First-principles data

Calculations on a H$_\text{i}^{0}$ center in NaCl-type yttrium phosphide (32-atom cell) with r2SCAN meta-GGA yield a largest displacement of a host atom of 0.071 angstrom.
With r2SCAN+SOC, we obtain for Ir substituting for Nb in Nb3Au (Pm-3n) (1 in 24) (remark: doubtful: it includes the strain energy of another functional's geometry) a ΔE$_{sub}$ of -0.6 eV.
With r2SCAN meta-GGA, we obtain for an Au$_\text{Ge}^{0}$ center in AuLa$_{2}$Ge (P2$_{1}$/m) (32-atom cell) a D(E) averaged from about 0.4 eV below to about 0.4 eV above E$_{F}$ of 0.901 states/eV per atom.
Calculations on the V$_{3}$Se$_{4}$ (0001) surface (P6$_{3}$/m) (5.0 Å film) with PBEsol+DMFT yield a largest paramagnetic-state d-shell local moment at long times of 0.935 μB, a largest instantaneous d-shell magnetic moment of 2.048 μB and a quasiparticle mass enhancement factor m*/m$_{b}$ of 1.839.
Experimentally, undoped CrSi2 (C40 hexagonal, P6222) has a band gap of 0.35 eV (indirect). With HSE06 hybrid DFT, we obtain for a Mo$_\text{Cr}$ center in C40 chromium disilicide (1 in 9) a theoretical largest spacing between adjacent energy levels near the Fermi level of 1.287 eV and a theoretical occupied-unoccupied gap of 1.287 eV.
Calculations on a V$_\text{Cd}^{0}$ center in ordered Mg$_{0.5}$Cd$_{0.5}$S (P$\bar{4}$m2) (32-atom cell) with r2SCAN meta-GGA yield an average outward breathing displacement of the defect's nearest neighbours of -0.020 angstrom and a largest displacement of a host atom of 0.127 angstrom.
Calculations on Ag$_{3}$CuRbFr$_{3}$ (Fmmm) with DFT (PBEsol) yield an average volume per atom of 39 Å³ per atom.
Calculations on a neutral Ti-on-Sc antisite in ScTiPd2 (P4/mmm) (32-atom cell) with r2SCAN meta-GGA yield a D(E) averaged from about 0.4 eV below to about 0.4 eV above E$_{F}$ of 1.084 states/eV per atom.
Calculations on a V$_\text{Sc}^{0}$ center (12-fold site) in In$_{2}$CoSc$_{3}$ (P4/mmm) (24-atom cell, from the pure elements) with DFT (PBEsol) (remark: doubtful) yield an E$_{f}$ of 1.6 eV.
With WC, we obtain for ScSeS (P2$_{1}$) (remark: doubtful: the cell's symmetry or starting geometry may have kept it from a lower structure) a theoretical band gap E$_{g}$ of 0.0 eV.
Calculations on an Au$_\text{Ag}$ center in Fe$_{2}$CuAgO$_{4}$ (P$\bar{6}$m2) (1 in 4) with HSE06 hybrid DFT yield a theoretical largest spacing between adjacent energy levels near the Fermi level of 1.557 eV, a theoretical occupied-unoccupied gap of 1.557 eV, a M$_{tot}$ per cell of 40 μB and a maximum spin magnetic moment on a single atom of 4.218 μB.
Calculations on a Li$_\text{V}$ center in scheelite-type scandium vanadate (I4$_{1}$/a) (1 in 10) with r2SCAN+D3(BJ)-ATM yield a M$_{tot}$ per cell of 4 μB and a maximum spin magnetic moment on a single atom of 0.751 μB.
Calculations on Al substituting for Nb in B-Nb2O5 (C2/c) (1 in 8) with HSE06 hybrid DFT yield a ΔE$_{sub}$ of 4.6 eV.
With DFT (PBEsol), we obtain for the AlMo (110) surface (Fd$\bar{3}$m) (6.5 Å film) a vacuum work function of 4.6 eV.
Calculations on Co substituting for Cd in Ag2CdSiS4 (Pmn21) (1 in 4) with r2SCAN meta-GGA yield a M$_{tot}$ per cell of 3 μB and a maximum spin magnetic moment on a single atom of 2.407 μB.
With DFT-LDA, we obtain for the (100) surface of Hf2WTiO8 (Imm2) (10.0 Å film) a D(E) averaged from about 0.2 eV below to about 0.2 eV above E$_{F}$ of 0.575 states/eV per atom, a spin polarization near the Fermi level of 4.60 % and a maximum spin magnetic moment on a single atom of 0.638 μB.
With r2SCAN meta-GGA, we obtain for Cu substituting for Fe in ScFeSi (P4/nmm) (1 in 8) a cell parameter a of 3.897 angstrom, a c lattice constant of 6.098 angstrom, an average bond length at the dopant site (4 nearest neighbors) of 2.382 angstrom and a per-atom volume change ΔV/V$_{0}$ of 0.005 %.
Calculations on Ga substituting for Sn in MnCo2Sn (Fm-3m) (1 in 8) with r2SCAN meta-GGA yield a D(E) averaged from about 0.4 eV below to about 0.4 eV above E$_{F}$ of 0.606 states/eV per atom, a spin polarization near the Fermi level of -4.40 %, a M$_{tot}$ per cell of 41.17 μB and a maximum spin magnetic moment on a single atom of 3.504 μB.
Calculations on the Cu$_{2}$CaSi (11$\bar{2}$0) surface (R$\bar{3}$m) (6.1 Å film) with DFT-LDA (remark: doubtful: it includes the strain energy of another functional's geometry) yield a surface energy γ of 1.4 J/m².
With r2SCAN meta-GGA, we obtain for ZnNbTi$_{2}$ (I4/mmm) a cell parameter a of 3.966 angstrom, a c lattice constant of 8.322 angstrom, a density ρ of 6.446 g/cc, an average nearest-neighbor distance of 2.804 angstrom and a minimum interatomic distance of 2.804 angstrom.
Calculations on a V$_\text{P}^{0}$ center in ordered ScP$_{0.5}$As$_{0.5}$ (R$\bar{3}$m) (28-atom cell, from the pure elements) with r2SCAN meta-GGA yield an E$_{f}$ of 3.5 eV.
With HSE06 hybrid DFT, we obtain for Fe2Pt3Ni4 (C2/m) a D(E) averaged from about 0.4 eV below to about 0.4 eV above E$_{F}$ of 0.350 states/eV per atom, a spin polarization near the Fermi level of -39.02 % and a maximum spin magnetic moment on a single atom of 3.587 μB.
Calculations on a Ga$_\text{Zn}$ center (site 1 of 3) in Zn$_{5}$CdSe$_{6}$ (C222) (1 in 10) with SevenNet-0+D3(BJ) (machine-learned potential) yield a ΔE$_{sub}$ of 0.3 eV.
Calculations on NbRbFr$_{2}$Te$_{4}$ (I$\bar{4}$2m) with HSE06 hybrid DFT yield a theoretical lowest direct bandgap of 1.934 eV.
Calculations on AgY$_{2}$Mg (P4/mmm) with PET-OMat-S (machine-learned potential) yield an average volume per atom of 26 Å³ per atom.
Calculations on AlZnCa$_{6}$ (I4/mmm) with DFT (PBEsol) yield a D(E) averaged from about 0.2 eV below to about 0.2 eV above E$_{F}$ of 0.797 states/eV per atom, a G$_{VRH}$ of 15.85 GPa, a modulus of elasticity (Hill average) of 39.17 GPa, an elastic stiffness constant C$_{11}$ of 45.94 GPa, an elastic stiffness constant C$_{12}$ of 10.10 GPa and an elastic stiffness constant C$_{13}$ of 19.33 GPa.
Calculations on the (110) surface of HgZnO2 (I-42d) (8.8 Å film) with HSE06 hybrid DFT yield an EA of 4.4 eV.
With r2SCAN meta-GGA, we obtain for the Rh$_{2}$SrAs$_{2}$ (110) surface (P2$_{1}$/c) (7.8 Å film) a D(E) averaged from about 0.4 eV below to about 0.4 eV above E$_{F}$ of 0.351 states/eV per atom.
With WC, we obtain for La2Sn5 (P2/m) a D(E) averaged from about 0.4 eV below to about 0.4 eV above E$_{F}$ of 0.442 states/eV per atom.
With r2SCAN meta-GGA, we obtain for KRbS (Pnma) an average volume per atom of 32 Å³ per atom.
With DFT (PBEsol), we obtain for a neutral Fe vacancy (site 4 of 4) in Fe5Ni3B4 (Amm2) (36-atom cell) a D(E) averaged from about 0.4 eV below to about 0.4 eV above E$_{F}$ of 0.783 states/eV per atom, a spin polarization near the Fermi level of -26.32 %, a M$_{tot}$ per cell of 25.61 μB and a maximum spin magnetic moment on a single atom of 1.933 μB.
With TASK, we obtain for a nanosheet of uranyl fluoride (R$\bar{3}$m) (2 layers) a valence band maximum below the vacuum level of 9.2 eV.